Calculated properties

Within DFT (r2SCAN), H grain boundary diffusion along the Σ9 (114)[11̄0] symmetric tilt boundary in fcc Rh (remark: this method missed its lab check) is found to have a substitutional hydrogen energy relative to the most stable hydrogen state there of 1.14 eV and an energy penalty for interstitial occupancy by H relative to its most stable state there of 0.00 eV. Within RPBE, H diffusion in fcc Ir along the Σ3 (112) symmetric tilt grain boundary with tilt axis [11̄0] (remark: the same calculation in r2SCAN missed its lab check) is found to have a substitutional hydrogen energy relative to the most stable hydrogen state there of 1.06 eV and an energy penalty for interstitial occupancy by H relative to its most stable state there of 0.00 eV. H diffusion along the coincidence interface of Rh(111) with Ta-terminated WC-type TaN(0001) (matched at 16:13 surface cells, rotated by 13.9°, TaN strained by 1.5% and 1.5%) was studied in DFT (PBEsol) (remark: the same calculation in r2SCAN missed its lab check; an idealized interface), where its substitutional hydrogen energy relative to the most stable hydrogen state there equals 1.34 eV and its energy penalty for interstitial occupancy by H relative to its most stable state there equals 0.00 eV.